gas-phase reaction TaF5 + H2 → TaHF4 + HF by transition-state theory on ωB97M-V//PBE0-D3(BJ) (remark: not checked against measurements; the saddle lies below the separated products) -> log10 of the pseudo-first-order rate constant in s⁻¹ at 100 Pa of co-reactant and 200 °C -12.2, log10 of the pseudo-first-order rate constant in s⁻¹ at 100 Pa of co-reactant and 300 °C -9.3, log10 of the pseudo-first-order rate constant in s⁻¹ at 100 Pa of co-reactant and 400 °C -7.3